Computed values

## bare (111)-oriented copper surface, ordered monolayer of the phosphonic acid C6H6F9O3P (R-PO(OH)2 → RPO3H* + ½ H2, R = 1H,1H,2H,2H-perfluorohexyl)
optB88-vdW on rev-vdW-DF2 geometries results
remark: this kind of calculation missed its lab check
packing density with the lowest energy per molecule (out of 2.6, 3.04 and 3.64): 3.64 molecules/nm²

## bare monoclinic HfO2(001), ordered monolayer of the carboxylic acid C12H24O2 (R-COOH → RCOO* + H*, R = undecyl, H* on a surface anion)
optB88-vdW on rev-vdW-DF2 geometries results
remark: this kind of calculation missed its lab check; at one density or more, includes a rearrangement of the surface
packing density with the lowest energy per molecule (out of 2.53 and 3.79): 2.53 molecules/nm²

## pristine (0001) face of the α polymorph of Al2O3, ordered monolayer of the sulfonic acid C18H38O3S (R-SO3H → RSO3* + H*, R = octadecyl, H* on a surface anion)
rev-vdW-DF2 results
remark: this kind of calculation missed its lab check
packing density with the lowest energy per molecule (out of 2.56, 3.41 and 5.11): 3.41 molecules/nm²

## bare TiN(100), ordered monolayer of the amine C8H19N (R-NH2 → RNH2*, R = octyl)
BEEF-vdW on rev-vdW-DF2 geometries results
remark: this kind of calculation missed its lab check
packing density with the lowest energy per molecule (out of 3.2, 3.74 and 4.48): 3.20 molecules/nm²

## pristine (111) face of Cu2O, ordered monolayer of the amine C10H6F17N (R-NH2 → RNH2*, R = 1H,1H,2H,2H-perfluorodecyl)
r2SCAN+rVV10 on rev-vdW-DF2 geometries results
remark: this kind of calculation missed its lab check; a non-stoichiometric surface may be more stable; at one density or more, includes a rearrangement of the surface; at one density or more, the reference surface relaxed to a lower form
packing density with the lowest energy per molecule (out of 1.61, 2.15 and 3.23): 1.61 molecules/nm²

## bare (110)-oriented molybdenum surface, ordered monolayer of the thiol C18H38S (R-SH → RS* + ½ H2, R = octadecyl)
r2SCAN+rVV10 on rev-vdW-DF2 geometries results
remark: this kind of calculation missed its lab check
packing density with the lowest energy per molecule (out of 3.58, 4.09 and 4.77): 3.58 molecules/nm²